Computed values

Task: estimate the transition-state theory on r²SCAN+rVV10 result for the reaction O-H* + MoF6 → O-MoF5* + HF (with that O pulled off the surface) on amorphous HfO₂ surface bearing 6.7 OH groups per nm² (cell footprint 1.19 nm², gas pressure set to 10 Pa) (remark: this method missed its lab check on sticking probabilities; a higher saddle may lie on the way; a lower path may exist; includes a rearrangement of the surface; one patch of a glass that a learned potential made; other bonds change too; with estimated vibrations).
Answer: log10(r_net / s⁻¹) per site at 150 °C, competing reactions neglected 0.6, log10(r_net / s⁻¹) per site at 250 °C, competing reactions neglected 2.9, log10(r_net / s⁻¹) per site at 350 °C, competing reactions neglected 4.0 and log10(r_net / s⁻¹) per site at 450 °C, competing reactions neglected 4.1

Q: What does transition-state theory on rev-vdW-DF2//r²SCAN+rVV10 give for the reaction O-H* + AlHMe2 → O-AlHMe* + CH4 (AlHMe2 = hydridodimethylaluminium) on methylated amorphous SiO₂ as a model for SiOCH, with 2.8 Si–CH₃ nm⁻² and 1.4 OH nm⁻² (cell footprint 1.45 nm², gas pressure set to 10 Pa) (remark: this method missed its lab check on sticking probabilities; one patch of a glass that a learned potential made; the slab may have a lower form; with estimated vibrations)?
A: The log10(r_net / s⁻¹) per site at 150 °C, competing reactions neglected is 4.4, the log10(r_net / s⁻¹) per site at 250 °C, competing reactions neglected is 3.8, the log10(r_net / s⁻¹) per site at 350 °C, competing reactions neglected is 3.1 and the log10(r_net / s⁻¹) per site at 450 °C, competing reactions neglected is 2.6.

Task: estimate the transition-state theory on r²SCAN+rVV10 result for the reaction N-H* + Ru(tmm)(CO)3 → N-Ru(CO)3(tmm·H)* (Ru(tmm)(CO)3 = tricarbonyl(trimethylenemethane)ruthenium) at a full inhibitor layer of acetylacetone (enol) (bound by Hacac + NH2* → C5H7O2* + NH3; 3.4 per nm²) on amorphous Si3N4 with 4.3 NH2 and 4.3 NH per nm² (1.16 nm² cell, gas at 10 Pa) (remark: not checked against measurements; from a constrained structure, not a true saddle; its edge-sharing tetrahedra may be unusually reactive; one patch of a glass that a learned potential made; the final products' energy is unknown; the slab has a lower form; with estimated vibrations).
Answer: log10(r_net / s⁻¹) per site at 150 °C, competing reactions neglected -42.3, log10(r_net / s⁻¹) per site at 250 °C, competing reactions neglected -34.3 and log10(r_net / s⁻¹) per site at 350 °C, competing reactions neglected -28.8

Task: estimate the transition-state theory on optB88-vdW//r²SCAN+rVV10 result for the reaction O-H* + AlMe3 → O-AlMe2* + CH4 (AlMe3 = trimethylaluminium) at a full inhibitor layer of aniline (bound by aniline + OH* → C6H6N* + H2O; 4.5 per nm²), less one molecule per cell, on amorphous Al₂O₃ surface bearing 7.2 OH groups per nm² (cell footprint 1.11 nm², gas pressure set to 10 Pa) (remark: not checked against measurements; one patch of a glass that a learned potential made; the slab has a lower form; with estimated vibrations).
Answer: log10(r_net / s⁻¹) per site at 150 °C, competing reactions neglected -2.0, log10(r_net / s⁻¹) per site at 250 °C, competing reactions neglected -1.9 and log10(r_net / s⁻¹) per site at 350 °C, competing reactions neglected -2.0

Task: estimate the transition-state theory on rev-vdW-DF2//r²SCAN+rVV10 result for the reaction [C5H6O2]H* + Hf(NEtMe)4 → [C5H6O2]Hf(NEtMe)3* + HNEtMe (Hf(NEtMe)4 = tetrakis(ethylmethylamido)hafnium) at a full inhibitor layer of acetylacetone (enol) (bound by Hacac → C5H7O2* + ½ H2; 2.5 per nm²) on clean Ru(0001) (cell footprint 1.57 nm², gas pressure set to 10 Pa) (remark: not checked against measurements; the top may be a constrained point on the way into the layer; with estimated vibrations).
Answer: log10(r_net / s⁻¹) per site at 150 °C, competing reactions neglected -1.9, log10(r_net / s⁻¹) per site at 250 °C, competing reactions neglected -2.9 and log10(r_net / s⁻¹) per site at 350 °C, competing reactions neglected -3.5

Q: What does transition-state theory on optB88-vdW//r²SCAN+rVV10 give for the reaction MoO2Cl2 → MoO2Cl* + Cl* at a full inhibitor layer of hexanethiol (bound by HexSH → C6H13S* + ½ H2; 5.6 per nm²) on bare (100) face of TiN (cell footprint 1.78 nm², gas pressure set to 10 Pa) (remark: not checked against measurements; from a constrained structure, not a true saddle; its electronic state is in doubt; other bonds change too; the inhibitors move aside, over an unknown barrier; the top may be a constrained point on the way into the layer; with estimated vibrations)?
A: The log10(r_net / s⁻¹) per site at 250 °C, competing reactions neglected is -18.2, the log10(r_net / s⁻¹) per site at 400 °C, competing reactions neglected is -14.2 and the log10(r_net / s⁻¹) per site at 550 °C, competing reactions neglected is -11.7.

Task: estimate the transition-state theory on r²SCAN+rVV10 result for the reaction Mo(C6H6)2 → C12H11Mo* + H* (by C-H scission) at a full inhibitor layer of bis(dimethylamino)dimethylsilane (bound by SiMe2(NMe2)2 → SiC4H12N* + C2H6N*; 1.3 per nm²), less one molecule per cell, on bare W(110) (1.48 nm² cell, gas at 10 Pa) (remark: not checked against measurements; a structure isn't fully relaxed; assumes that the H is carried off; with estimated vibrations).
Answer: log10(r_net / s⁻¹) per site at 150 °C, competing reactions neglected 4.2, log10(r_net / s⁻¹) per site at 250 °C, competing reactions neglected 4.2 and log10(r_net / s⁻¹) per site at 350 °C, competing reactions neglected 4.1

Task: estimate the transition-state theory on optB88-vdW//r²SCAN+rVV10 result for the reaction Hf(NMe2)4 → Hf(NMe2)3* + NMe2* (Hf(NMe2)4 = tetrakis(dimethylamido)hafnium) at a full inhibitor layer of 3-hexyne (bound by hexyne → C6H9* + ½ H2; 3.3 per nm²) on bare Mo(110) (1.54 nm² cell, gas at 10 Pa) (remark: not checked against measurements; a structure isn't fully relaxed; from a constrained structure, not a true saddle; the final products' energy is unknown; with estimated vibrations).
Answer: log10(r_net / s⁻¹) per site at 150 °C, competing reactions neglected -36.6, log10(r_net / s⁻¹) per site at 250 °C, competing reactions neglected -30.8 and log10(r_net / s⁻¹) per site at 350 °C, competing reactions neglected -26.9